DFT results

r2SCAN run on diamond-cubic Ge (#227), N(Ge)–Al(Ge), net spin 0 μB at charge 0 and 1 μB at charge -1 (remark: one charge is never the lowest (negative U); this method missed its lab check) finished: (0/1−) level relative to the valence band maximum = 0.35 eV, (0/1−) level's depth below the conduction band minimum = 0.10 eV
HSE06 run on tetragonal perovskite O3PbTi, point defect Pd(Ti) (remark: less sure for a partly filled d or f shell; the host's gap is unsure) finished: (0/1−) level relative to the valence band maximum = 0.89 eV, (0/1−) level's depth below the conduction band minimum = 2.22 eV, (1−/2−) level relative to the valence band maximum = 1.15 eV, (1−/2−) level's depth below the conduction band minimum = 1.96 eV
HSE06 run on rhombohedral BaTiO3 (R3m), Ru on Ba's site (remark: not converged with the cell's size; less sure for a partly filled d or f shell; the carriers may be the host's own; a charge may not be stable; the host's gap is unsure) finished: (1−/3−) level relative to the valence band maximum = 3.78 eV, (1−/3−) level's depth below the conduction band minimum = 0.38 eV
DD-r²SCAN run on 2H-AlN, point defect Ag(Al), net spin 2 μB at charge 0 and 1 μB at charge -1 finished: (0/1−) level relative to the valence band maximum = 2.20 eV, (0/1−) level's depth below the conduction band minimum = 4.45 eV
HSE06 run on diamond cubic Si, F(i)–Sn(Si), net spin 1 μB at charge 0 and 0 μB at charge -1, in a metastable form at charge 0 (remark: one charge is never the lowest (negative U)) finished: (0/1−) level relative to the valence band maximum = 0.27 eV, (0/1−) level's depth below the conduction band minimum = 0.87 eV
HSE06 run on cubic Dy2O3, point defect Ni(i) (remark: a lower state may be missing; less sure for a partly filled d or f shell; the host's gap may be too narrow; this method missed its lab check) finished: (2+/1+) level relative to the valence band maximum = 2.75 eV, (2+/1+) level's depth below the conduction band minimum = 2.71 eV, (1+/0) level relative to the valence band maximum = 3.82 eV, (1+/0) level's depth below the conduction band minimum = 1.64 eV
r²SCAN+rVV10 on r²SCAN geometries run on added La atom in a-GeO2, mean over cells' lowest sites (remark: not checked against measurements; a learned potential made the glass) finished: (3+/1+) level relative to the valence band maximum = 1.53 eV
dielectric-dependent range-separated hybrid r²SCAN run on substitutional C at the S site in a freestanding 2H-MoS2 monolayer under a compressive biaxial strain of 2% (remark: such values missed their lab check) finished: (0/1−) level relative to the valence band maximum = 1.63 eV, (0/1−) level's depth below the conduction band minimum = 1.38 eV, (0/-1) transition level referenced to vacuum = -4.94 eV, (1−/2−) level relative to the valence band maximum = 3.12 eV, (1−/2−) level's depth below the conduction band minimum = -0.11 eV, (-1/-2) transition level referenced to vacuum = -3.45 eV